Simulation summary

compound	symmetry	system	method	remark	quadrupolar coupling constant of ⁹¹Zr [MHz]	spin density integrated over the atom's Voronoi cell [electrons]
monoclinic ZrO2	P2_1/c, no. 14	O interstitial (O_i), charge +1, spin 1/2, about C1 symmetry, nucleus: Zr with 8 O at 2.05 to 2.79 Å, 2.79 Å from the atom with the most spin	DD-PBE0 on HSE06 geometries	this charge is never the stable one	-35.6	-0.004